{"compound": "RaWF6", "space_group": "R-3m, #166", "method": "r2SCAN", "lattice parameter a [Å]": 7.854, "lattice parameter c [Å]": 7.045}
{"compound": "BaSr2CaSb2O", "space_group": "I4mm, #107", "method": "PBEsol", "c33 [GPa]": 50.71, "c44 [GPa]": 19.48, "max. Γ phonon freq. (computed cell) [1/cm]": 304.1, "excess enthalpy over a mechanical mixture of I4mm BaSr3Sb2O and I4mm BaCa3Sb2O [meV atom⁻¹]": 44.80, "Hill-averaged Poisson ratio": 0.242, "polycrystalline longitudinal sound velocity [km s⁻¹]": 3.805}
{"compound": "scheelite-type BaWO4", "space_group": "I41/a", "system": "Gd substituting for Ba, 1 in 4", "method": "HSE06", "calculated maximum gap around the Fermi energy [eV]": 4.272, "calculated energy of the lowest unoccupied state relative to the highest occupied state [eV]": 0.408, "net spin magnetisation per cell [μ_B]": 6, "maximum atom-resolved spin moment [μ_B]": 6.835}
{"compound": "Ta2NbW5(100) slab", "space_group": "I4/mmm, #139", "system": "9.0 Å thin film", "method": "r2SCAN", "remark": "doubtful", "DOS near E_F (about ±0.2 eV) [states/eV per atom]": 0.610}
{"compound": "LiBaP", "space_group": "P-6m2", "system": "neutral Li vacancy, 54-atom cell", "method": "PBEsol", "remark": "doubtful", "net spin magnetisation per cell [μ_B]": 0.235, "maximum atom-resolved spin moment [μ_B]": 0.032}
{"compound": "CaLaAuGe", "space_group": "F-43m", "system": "neutral B interstitial, 32-atom cell, from the pure elements", "method": "r2SCAN+SOC", "remark": "doubtful: it includes the strain energy of another functional's geometry", "formation energy [eV]": 1.69}
{"compound": "ordered Hf0.5Zr1.5IrGa3", "space_group": "R3m, #160", "method": "PBEsol", "atomic volume [Å³ per atom]": 16.4}
{"compound": "Pt3PdTe8", "space_group": "C2/m", "system": "neutral Te vacancy (site 2 of 3), 36-atom cell", "method": "HISS", "DOS near E_F (about ±0.4 eV) [states/eV per atom]": 0.302}
{"compound": "ordered PbS0.4Se0.2Te0.4", "space_group": "C2/m, #12", "method": "HSE06", "formation energy from the elements [eV per atom]": -0.51}
{"compound": "Ag3Te", "space_group": "C2/m, #12", "system": "neutral silver-site vacancy (site 2 of 3), 32-atom supercell, Te-rich conditions", "method": "PBEsol", "formation energy [eV]": -0.12}
{"compound": "CsRbMnI6", "space_group": "F-43m, #216", "method": "PBEsol", "formation energy from the elements [eV per atom]": -1.06}
{"compound": "Ba6IrPt", "space_group": "R-3, #148", "method": "MACE-MPA-0 (machine-learned potential)", "atomic volume [Å³ per atom]": 49.7}
{"compound": "NaInSe2(11-20) slab", "space_group": "R-3m, #166", "system": "9.9 Å thin film", "method": "PBE0@PBE", "calculated band gap [eV]": 2.56}
{"compound": "B20 PtAl", "space_group": "P213, #198", "system": "tin dopant on a platinum site, site fraction 1/16", "method": "PBEsol", "DOS near E_F (about ±0.4 eV) [states/eV per atom]": 0.235}
{"compound": "ordered InP0.25As0.75(010) slab", "space_group": "Cm, #8", "system": "10.7 Å thin film", "method": "PBEsol", "valence band maximum below the vacuum level [eV]": 4.94}
{"compound": "InAl2P3", "space_group": "Cc", "method": "r2SCAN", "compression modulus [GPa]": 83}